Calculated properties

According to r2SCAN+rVV10, Ca4BiNTe [Cmcm] (at 300 K) has a lattice thermal conductivity along the a axis of 3.9 W/m-K, a lattice thermal conductivity along [010] of 2.3 W/m-K and a κ$_{ph}$ ∥ c of 3.9 W/m-K.

At the r2SCAN level, SrZrSi$_2$O$_7$ [#14] shows a low-frequency dielectric constant of 11.

According to r2SCAN and r2SCAN+rVV10, Cs$_2$Te$_5$ [#63] has a frequency of the highest polar LO mode of 172 1/cm.

At the r2SCAN+rVV10 level, Cs$_2$HgPdCl$_6$ [#139] shows an average on-site force constant of Cs of 20 N/m, an average on-site force constant of Hg of 140 N/m, an average on-site force constant of Pd of 210 N/m and an average on-site force constant of Cl of 69 N/m.